a (01-11)-oriented Sr3ZnNb2O9 surface [P-3m1, no. 164] (terminated by SrO (out of Sr3O3) over ZnNb2O6, from the bulk band edges) was studied in r2SCAN meta-GGA, where its EA equals 1.45 eV.
Within r²SCAN+rVV10, a (210)-oriented Ga3AlSb4 surface [P-43m, no. 215] (terminated by Al (out of GaAl) over half a plane of Sb, half a plane of Ga and 2 Sb, from the bulk band edges) is found to have an EA of 3.86 eV.
a (11-20)-oriented YScO3 surface [P63cm, no. 185] (terminated by Sc3O6 over Y6O6, from the bulk band edges) was studied in r2SCAN meta-GGA, where its EA equals 2.16 eV.
The (101) surface of MgS2O7 [P-1] (ending in 2 O over SO2, from the bulk band edges) was studied in HSE06 hybrid DFT, where its EA equals 2.34 eV.
a (110)-oriented K2NiO2 surface [I4/mmm, no. 139] (terminated by K2NiO2 over K2NiO2, from the bulk band edges) was studied in HSE06 hybrid DFT, where its EA equals 1.37 eV.
Within HSE06 hybrid DFT, the (100) surface of zinc-blende ZnSe [F-43m] (ending in half a plane of Zn over Se, from the bulk band edges) is found to have an EA of 3.52 eV. As measured, ZnSe (F-43m) has an electron affinity of 4.09 eV (approximate value).
A (0001)-oriented surface of takedaite (Ca3(BO3)2) (terminated by BO3 over 3 Ca, from the bulk band edges) was studied in HSE06 hybrid DFT, where its EA equals -0.24 eV.
a (10-14)-oriented SrHf4(AsO4)6 surface [R-3, no. 148] (terminated by O over Hf2O2, from the bulk band edges) was studied in r2SCAN meta-GGA, where its EA equals 2.62 eV.
Within r²SCAN+rVV10, a (110)-oriented BaAl2Se4 surface [P4/nbm, no. 125] (terminated by half a plane of Ba over Se, from the bulk band edges) is found to have an EA of 0.86 eV.
Within r²SCAN+rVV10, the (100) surface of InGa2Cl7 [Pna21] (ending in Cl over Cl, Cl and InGa, from the bulk band edges) is found to have an EA of 3.04 eV.
Within HSE06 hybrid DFT, a (33-1)-oriented GaAl2P3 surface [Cc, no. 9] (terminated by GaAl2P3 over GaAl2P3, from the bulk band edges) is found to have an EA of 3.79 eV.
Within r²SCAN+rVV10, a (102)-oriented BaAg4Te3 surface [P4/mmm, no. 123] (terminated by Ag over AgTe, from the bulk band edges) is found to have an EA of 4.00 eV.
Within HSE06 hybrid DFT, a (100)-oriented Zn4P6N12Te surface [I-43m, no. 217] (terminated by half a plane of P over 2 Zn, from the bulk band edges) is found to have an EA of 1.09 eV.
a (01-12)-oriented calcite-type FeBO3 surface (terminated by half a plane of BO over O, from the bulk band edges) was studied in HSE06 hybrid DFT, where its EA equals 5.39 eV.
a (110)-oriented spinel ZnIn2O4 surface (terminated by half a plane of InO2 over ZnInO2, from the bulk band edges) was studied in r2SCAN meta-GGA, where its EA equals 5.09 eV.
Within HSE06 hybrid DFT, a (10-14)-oriented RbTbS2 surface [R-3m, no. 166] (terminated by S over RbTb, from the bulk band edges) (remark: 4f levels left out) is found to have an EA of 2.05 eV.
The (001) surface of CaCoP2O7 [P-1] (ending in O over O and CaP, from the bulk band edges) was studied in r²SCAN+U, where its EA equals 4.10 eV.
The (100) surface of Na4OI2 [I4/mmm] (ending in Na4OI2 over Na4OI2, from the bulk band edges) was studied in r2SCAN meta-GGA, where its EA equals 1.58 eV.
a (010)-oriented SrTaF7 surface [P21/m, no. 11] (terminated by F over F and SrTaF3, from the bulk band edges) was studied in HSE06 hybrid DFT, where its EA equals 3.20 eV.
Within r2SCAN meta-GGA, a (101)-oriented scheelite-type BaMoO4 surface [I41/a, no. 88] (terminated by Ba over O, from the bulk band edges) is found to have an EA of 1.41 eV.
Within r²SCAN+rVV10, the (101) surface of Cd2ZnTe3 [Cc] (ending in Te over Cd2ZnTe, from the bulk band edges) is found to have an EA of 4.11 eV.
a (10-11)-oriented MgZnMnF6 surface [P-31c, no. 163] (terminated by F over F and Zn, from the bulk band edges) was studied in HSE06 hybrid DFT, where its EA equals 2.13 eV.
Within r2SCAN meta-GGA, a (101)-oriented BeZnSn2As4 surface [I-42m, no. 121] (terminated by half a plane of Sn over As, from the bulk band edges) is found to have an EA of 4.47 eV.
a (111)-oriented IrGa3 surface [P42/mnm, no. 136] (terminated by half a plane of Ga over Ga, from the bulk band edges) was studied in HSE06 hybrid DFT, where its EA equals 4.41 eV.